compound, system, method, largest ∠C–Nb–O [deg]
gaseous Nb(O)Et3⁻, "doublet, anion of: triethyloxoniobium", ωB97X-D3(BJ), 118